First-principles data

(010)-oriented CaCuIrLa surface (Amm2, no. 38), film 10.1 angstroms in thickness
functional: BEEF-vdW
remark: doubtful: it includes the strain energy of another functional's geometry
surface energy per unit area: 1.12 J m⁻²